DFT results

We ran DFT-LDA on 2H-SiGe and found that its E − E(Cm) is 14.56 meV/atom.
When GeHf2N4 (I-42d) is calculated with DFT (PBE), the theoretical energy band gap is 1.7 eV.
We ran MACE-MPA-0+D3(BJ) (machine-learned potential) on GaAlSb2 (Pmn21) and found that its K_0 is 58 GPa.
When Au (Fm-3m) is measured, the bulk modulus is 166 GPa (298 K). When fcc Au is calculated with r2SCAN+rVV10, the K_0 is 166 GPa.